Simulation summary

Q: What does ωB97X-D3(BJ) give for the precursor complex in the gas-phase ligand metathesis of IrH2F4 with AlH3 giving IrH3F3 and AlH2F (spin doublet) (remark: a species has a lower, rearranged form)?
A: The ΔS(298 K, 1 bar) relative to separated reactants is -141.3 J/(mol K).

Q: What does ωB97X-D3(BJ) give for the encounter complex of Cu(acac)2 and (CH3)3CNH2 prior to gas-phase protonolysis of an acac ligand, forming Cu((CH3)3CNH)(acac) + Hacac (doublet; Hacac: acetylacetone (enol), acac: acetylacetonate)?
A: The ΔS(298 K, 1 bar) relative to separated reactants is -167.7 J/(mol K), the Hirshfeld charge of the first reactant fragment is -0.08 e and the net spin population (α − β) on the first reactant moiety is 1.00.